{"formula": "indium-doped 4H-SiC (P6_3mc) containing 1.3×10²¹ cm⁻³ of substitutional In_Si (2.78% of that sublattice)", "case": "neutral dopant in a periodic supercell, hexagonal site with 4 C neighbors, undoped r2SCAN lattice parameters, 3m site symmetry, without SOC", "xc": "LAK on r2SCAN geometries", "remark": "not checked against measurements; another form is close in energy, and other methods may prefer it; its carriers are neither clearly free nor bound; the valence band edge is ill-defined", "calculated minority-spin in-gap impurity band centroid above the valence band edge [eV]": 0.27, "calculated minimum energy E_min of the impurity-derived minority-spin gap states (vs. VBM) [eV]": 0.02, "calculated upper edge of the minority-spin impurity band in the gap, measured from the valence band maximum [eV]": 0.45, "occupied fraction of the minority-spin impurity band in the gap [%]": 21, "In site-projected character of the minority-spin impurity band (IB) within the bandgap [%]": 15, "projection of the spin-down (minority) in-gap impurity band onto the atoms adjacent to In [%]": 35}
{"formula": "bulk SiGe (F-43m) in which 3.12% of the germanium sites are occupied by nitrogen (impurity density 7.3×10²⁰ cm⁻³)", "case": "ordered alloy phase, neutral dopant superlattice, r2SCAN cell parameters of the undoped host, 3m symmetry at the dopant, SOC excluded", "xc": "HSE06 on r2SCAN geometries", "remark": "not checked against measurements", "calculated minority-spin in-gap impurity band centroid above the valence band edge [eV]": 1.03, "calculated minimum energy E_min of the impurity-derived minority-spin gap states (vs. VBM) [eV]": 0.60, "calculated upper edge of the minority-spin impurity band in the gap, measured from the valence band maximum [eV]": 1.08, "occupied fraction of the minority-spin impurity band in the gap [%]": 0.0, "N site-projected character of the minority-spin impurity band (IB) within the bandgap [%]": 9, "projection of the spin-down (minority) in-gap impurity band onto the atoms adjacent to N [%]": 29}
{"formula": "SiGe (F-43m) with N on 6.25% of the Si sites (1.5×10²¹ cm⁻³)", "case": "ordered alloy, periodic array of neutral dopants, at the undoped r2SCAN lattice, no spin-orbit coupling", "xc": "LAK on r2SCAN geometries", "remark": "not checked against measurements", "calculated minority-spin in-gap impurity band centroid above the valence band edge [eV]": 0.82, "calculated minimum energy E_min of the impurity-derived minority-spin gap states (vs. VBM) [eV]": 0.30, "calculated upper edge of the minority-spin impurity band in the gap, measured from the valence band maximum [eV]": 1.00, "occupied fraction of the minority-spin impurity band in the gap [%]": 32, "N site-projected character of the minority-spin impurity band (IB) within the bandgap [%]": 13, "projection of the spin-down (minority) in-gap impurity band onto the atoms adjacent to N [%]": 39}
{"formula": "2H-MoSe2 (P63/mmc) with N on 2.08% of the Se sites (6.7×10²⁰ cm⁻³)", "case": "bulk layered crystal, periodic array of neutral dopants, at the undoped r2SCAN+rVV10 lattice, no spin-orbit coupling", "xc": "LAK on r2SCAN+rVV10 geometries", "remark": "not checked against measurements; its carriers are neither clearly free nor bound; the valence band edge is ill-defined", "calculated minority-spin in-gap impurity band centroid above the valence band edge [eV]": 0.15, "calculated minimum energy E_min of the impurity-derived minority-spin gap states (vs. VBM) [eV]": 0.06, "calculated upper edge of the minority-spin impurity band in the gap, measured from the valence band maximum [eV]": 0.28, "occupied fraction of the minority-spin impurity band in the gap [%]": 10, "N site-projected character of the minority-spin impurity band (IB) within the bandgap [%]": 12, "projection of the spin-down (minority) in-gap impurity band onto the atoms adjacent to N [%]": 16}
{"formula": "F-43m 3C-SiC with 0.926% B occupancy of the C site (4.5×10²⁰ cm⁻³)", "case": "periodic neutral impurities, r2SCAN lattice of the undoped host, spin-orbit coupling neglected", "xc": "r2SCAN", "remark": "not checked against measurements; its carriers are neither clearly free nor bound; the valence band edge is ill-defined", "calculated minority-spin in-gap impurity band centroid above the valence band edge [eV]": 0.12, "calculated minimum energy E_min of the impurity-derived minority-spin gap states (vs. VBM) [eV]": -0.03, "calculated upper edge of the minority-spin impurity band in the gap, measured from the valence band maximum [eV]": 0.22, "occupied fraction of the minority-spin impurity band in the gap [%]": 71, "B site-projected character of the minority-spin impurity band (IB) within the bandgap [%]": 16, "projection of the spin-down (minority) in-gap impurity band onto the atoms adjacent to B [%]": 16}
{"formula": "bulk SiGe (F-43m) in which 0.926% of the silicon sites are occupied by nitrogen (impurity density 2.2×10²⁰ cm⁻³)", "case": "ordered alloy, neutral dopants in a periodic supercell, undoped r2SCAN lattice parameters, without SOC", "xc": "TASK on r2SCAN geometries", "remark": "not checked against measurements", "calculated minority-spin in-gap impurity band centroid above the valence band edge [eV]": 0.76, "calculated minimum energy E_min of the impurity-derived minority-spin gap states (vs. VBM) [eV]": 0.59, "calculated upper edge of the minority-spin impurity band in the gap, measured from the valence band maximum [eV]": 0.81, "occupied fraction of the minority-spin impurity band in the gap [%]": 4, "N site-projected character of the minority-spin impurity band (IB) within the bandgap [%]": 13, "projection of the spin-down (minority) in-gap impurity band onto the atoms adjacent to N [%]": 36}
{"formula": "boron-doped 4H-SiC (P6_3mc) containing 1.3×10²¹ cm⁻³ of substitutional B_C (2.78% of that sublattice)", "case": "periodic neutral impurity centers of 3m symmetry, pseudo-cubic site with a first shell of 4 Si, pristine r2SCAN lattice vectors, non-SOC calculation", "xc": "TASK on r2SCAN geometries", "remark": "not checked against measurements; another form is close in energy, and other methods may prefer it; its carriers are neither clearly free nor bound; the valence band edge is ill-defined", "calculated minority-spin in-gap impurity band centroid above the valence band edge [eV]": 0.26, "calculated minimum energy E_min of the impurity-derived minority-spin gap states (vs. VBM) [eV]": -0.11, "calculated upper edge of the minority-spin impurity band in the gap, measured from the valence band maximum [eV]": 0.49, "occupied fraction of the minority-spin impurity band in the gap [%]": 34, "B site-projected character of the minority-spin impurity band (IB) within the bandgap [%]": 20, "projection of the spin-down (minority) in-gap impurity band onto the atoms adjacent to B [%]": 19}
{"formula": "2H-WSe2:N (P63/mmc, [N] = 5.0×10²⁰ cm⁻³, 1.56% of Se sites)", "case": "non-SOC calculation, bulk layered phase, ordered array of charge-neutral dopants, undoped lattice constants from r2SCAN+rVV10", "xc": "r2SCAN on r2SCAN+rVV10 geometries", "remark": "not checked against measurements; its carriers are neither clearly free nor bound; the valence band edge is ill-defined", "calculated minority-spin in-gap impurity band centroid above the valence band edge [eV]": 0.12, "calculated minimum energy E_min of the impurity-derived minority-spin gap states (vs. VBM) [eV]": 0.07, "calculated upper edge of the minority-spin impurity band in the gap, measured from the valence band maximum [eV]": 0.22, "occupied fraction of the minority-spin impurity band in the gap [%]": 13, "N site-projected character of the minority-spin impurity band (IB) within the bandgap [%]": 12, "projection of the spin-down (minority) in-gap impurity band onto the atoms adjacent to N [%]": 14}